DFT results

At the r2SCAN meta-GGA level, zirconium on the molybdenum site in A15 SnMo3 (1 in 24) shows a density of states within about 0.4 eV of the Fermi level of 0.537 states/eV per atom.
At the DFT (PBEsol) level, a neutral missing rhodium atom (14-fold site) in AuRh4Ti3 (R-3m) (32-atom cell) shows a density of states within about 0.4 eV of the Fermi level of 0.670 states/eV per atom.